{"formula": "KNb2O6Sc", "sg": "P4/mmm", "xc": "DFT (PBEsol)", "near-Fermi-level density of states (DOS, window half-width ≈ 0.2 eV) [states/eV per atom]": 0.497}
{"formula": "CrNbCSi", "sg": "R3m", "case": "-1.6% biaxial strain in the (0001) plane", "xc": "DFT (PBE)", "near-Fermi-level density of states (DOS, window half-width ≈ 0.2 eV) [states/eV per atom]": 0.890, "mean carrier speed at the Fermi energy [10⁵ m/s]": 2.723, "spin polarisation of the electronic states near the Fermi level [%]": -16.14, "largest on-site spin moment [μ_B]": 0.384}
{"formula": "BCPd4", "sg": "I422", "xc": "DFT (PBEsol)", "near-Fermi-level density of states (DOS, window half-width ≈ 0.2 eV) [states/eV per atom]": 0.408}
{"formula": "Ag4CaCd2Sn", "sg": "R-3m", "xc": "DFT-LDA", "near-Fermi-level density of states (DOS, window half-width ≈ 0.2 eV) [states/eV per atom]": 0.345}
{"formula": "Hf2Rh", "sg": "I4/mcm", "xc": "DFT (PBEsol)", "near-Fermi-level density of states (DOS, window half-width ≈ 0.2 eV) [states/eV per atom]": 1.360}
{"formula": "KNaTa2S6", "sg": "P4/mmm", "case": "at 4 GPa", "xc": "DFT (PBEsol)", "remark": "doubtful", "near-Fermi-level density of states (DOS, window half-width ≈ 0.2 eV) [states/eV per atom]": 0.295}
{"formula": "NiAs-type chromium monotelluride", "sg": "P6_3/mmc", "xc": "MS2", "near-Fermi-level density of states (DOS, window half-width ≈ 0.2 eV) [states/eV per atom]": 0.592, "mean carrier speed at the Fermi energy [10⁵ m/s]": 3.940, "spin polarisation of the electronic states near the Fermi level [%]": 38.37, "largest on-site spin moment [μ_B]": 3.244, "experimental value": "ordered moment = 2.45 μB (NiAs type, for Cr)"}
{"formula": "PtNbS2Se2", "sg": "P3m1", "xc": "GFN1-xTB (tight binding)", "remark": "doubtful: it relaxed to a cell whose proportions differ from the given one's by over 8%", "near-Fermi-level density of states (DOS, window half-width ≈ 0.2 eV) [states/eV per atom]": 1.393}
{"formula": "PtAl4", "sg": "Ccce", "xc": "DFT-LDA", "near-Fermi-level density of states (DOS, window half-width ≈ 0.2 eV) [states/eV per atom]": 0.321}
{"formula": "Ge7Sn", "sg": "R3m", "xc": "GFN1-xTB (tight binding)", "near-Fermi-level density of states (DOS, window half-width ≈ 0.2 eV) [states/eV per atom]": 0.050}
{"formula": "CGaW3", "sg": "Pm-3m", "xc": "DFT (r2SCAN)", "near-Fermi-level density of states (DOS, window half-width ≈ 0.2 eV) [states/eV per atom]": 0.508}
{"formula": "B2SiTa3", "sg": "P-3m1", "xc": "DFT-LDA", "near-Fermi-level density of states (DOS, window half-width ≈ 0.2 eV) [states/eV per atom]": 0.363}
{"formula": "C15 V2Zr", "sg": "Fd-3m", "xc": "TPSS", "near-Fermi-level density of states (DOS, window half-width ≈ 0.2 eV) [states/eV per atom]": 1.945}
{"formula": "Bi2In2Ni3", "sg": "C2/m", "case": "+3% biaxial strain in the (100) plane", "xc": "DFT (r2SCAN)", "near-Fermi-level density of states (DOS, window half-width ≈ 0.2 eV) [states/eV per atom]": 0.543, "energy difference ΔE with respect to the unstrained lattice [meV atom⁻¹]": 11.68, "average in-plane stress (σxx + σyy)/2 (tensile > 0) [GPa]": 2.952}
{"formula": "Se4SnW", "case": "two-dimensional structure", "xc": "rSCAN", "near-Fermi-level density of states (DOS, window half-width ≈ 0.2 eV) [states/eV per atom]": 0.370}
{"formula": "NbOS", "sg": "Cmmm", "xc": "DFT (PBEsol)", "near-Fermi-level density of states (DOS, window half-width ≈ 0.2 eV) [states/eV per atom]": 0.510}